First-principles data

With DFT (PBE), we obtain for monoclinic SnGeSi6 in No. 8 ((010) in-plane biaxial strain of +0.8%) a computed band gap of 0.30 eV.
Calculations on In2Al2P3As in Amm2 with GFN1-xTB (tight binding) yield a volume of 23.7 Å³/atom.
With PET-OMat-S (machine-learned potential), we obtain for trigonal Sn3C2Ge in No. 156 a bulk modulus of 74 GPa.
With DFT (PBEsol), we obtain for trigonal Nb4CN3 in No. 164 ((11-20) in-plane biaxial strain of -1.6%) a volume of 10.3 Å³/atom.